crystal	space group	system	method	remark	substitution energy E$_{sub}$ [eV]
LaBiO$_2$I$_2$	-	As-on-Bi substitution in a sheet, 1 in 4	GGA-PBE	-	0.75
NbWSTe$_3$	P3m1, no. 156	Sb-on-Te substitution (site 3 of 3), 1 in 12	PET-OMAD-S (machine-learned potential)	doubtful: it includes the strain energy of another functional's geometry	0.62
ilmenite-type LiNbO$_3$	R-3, no. 148	Na-on-Li substitution, 1 in 8	GGA-PBE	-	0.41
zinc-blende GaAs	F-43m, no. 216	Fe-on-Ga substitution, 1 in 27	GGA-PBEsol	doubtful: it includes the strain energy of another functional's geometry	2.00
ScInSiGeO7	P1	P substituting for O (site 2 of 7), 1 in 21	r2SCAN meta-GGA	doubtful: it includes the strain energy of another functional's geometry	5.68
ZrTiS$_2$Se$_2$	P3m1, no. 156	Br-on-S substitution (next to 3 Ti), 1 in 8	MACE-MPA-0+D3(BJ) (machine-learned potential)	-	-0.27
galena (PbS)	Fm-3m, no. 225	Sn-on-Pb substitution, 1 in 16	GGA-PBE	doubtful	0.32
Zn$_3$P$_2$S$_8$	P-4n2, no. 118	Li-on-Zn substitution (site 2 of 2), 1 in 6	PET-OMat-S (machine-learned potential)	-	-0.20
K$_3$NaCr$_2$O$_8$	P-3m1, no. 164	Rb-on-K substitution (14-fold site), 1 in 6	r2SCAN meta-GGA	-	0.09
CuRh2Se4	I41/amd	I substituting for Se, 1 in 16	r2SCAN meta-GGA	-	0.42
TaWS$_4$	P-6m2, no. 187	Sb-on-S substitution (next to 3 W), 1 in 16	SevenNet-0 (machine-learned potential)	doubtful: it includes the strain energy of another functional's geometry	1.16
Ga2SbBi	I-42d	Sn substituting for Bi, 1 in 8	GGA-PBE	doubtful	0.12